crystal  symmetry  case  functional  remark  result  lab value
K6ZnS4  P63mc  -  HSE06@PBE  -  theoretical band gap 3.0 eV  -
SnC  P63mc  -  LAK  -  volume 17 Å³/atom  -
tetragonal Co-Ni-Pd-Zn compound Co₃Ni₃PdZn  P4mm, No. 99  -1.5% equibiaxial strain in (110)  PBEsol  -  lattice constant a 2.542 Å; lattice constant c 13.80 Å; density 9.780 g/cm³; mean distance to the nearest neighbour 2.434 Å; shortest distance from Co to its first shell of neighbours 2.388 Å; longest distance from Co to its first shell of neighbours 2.615 Å  -
Sn₃Se₄S₂  -  atomically thin sheet, +1% in-plane uniaxial strain perpendicular to the shortest lattice vector  PBEsol  -  electron effective mass 0.33 m_e  -
tetragonal ordered PbS₀.₂Te₀.₈  I4/mmm, No. 139  -1.5% equibiaxial strain in (001)  PBE  -  hole mass (harmonic mean over directions) 0.133 m_e; energy relative to the unstrained cell 5.587 meV/atom; mean in-plane stress, positive in tension -1.812 GPa  -
orthorhombic ordered Si₀.₅Sn₀.₅  Pmma, No. 51  -  PBEsol  -  theoretical band gap 0.0 eV  -
monoclinic Ta-Mo-W compound TaMoW₂  P2/m, No. 10  -  PBEsol  -  density of states within about 0.2 eV of the Fermi level 0.374 states/eV per atom; mean Fermi velocity 7.777 10⁵ m/s  -
SnGe2Si3N8  Pm  +3.6% biaxial strain in the (001) plane  GLLB-SC  doubtful  hole mass (harmonic mean over directions) 1.864 m_e  -
rhombohedral bismuth  -  -  vdW-DF  -  density of states within about 0.2 eV of the Fermi level 0.111 states/eV per atom  -
monoclinic tungsten molybdenum nitride WMoN  P2/m, No. 10  strained +1.5% in shear between [010] and [100]  RPBE  -  density of states within about 0.2 eV of the Fermi level 0.574 states/eV per atom; energy relative to the unstrained cell 0.857 meV/atom; shear stress 1.479 GPa  -
rhombohedral ordered InP₀.₆As₀.₄  R3m, No. 160  -  r2SCAN  doubtful: it includes the strain energy of another functional's geometry  formation energy -0.4 eV/atom  -
Ga3AlAs4  Amm2  at 8 GPa  GW (G0W0 from PBE)  -  theoretical band gap 1.7 eV  Ga0.75Al0.25As (alloy, F-43m): band gap = 1.81 eV (film, 300 K, direct, reflectivity)